Calculated properties

- Ga3B3AsSb5 (space group Cm, No. 8): LDA mean distance from B to its 4 nearest neighbours 2.318 Å
- In4B2P3As3 (space group Cm, No. 8): r2SCAN mean distance from B to its 4 nearest neighbours 2.123 Å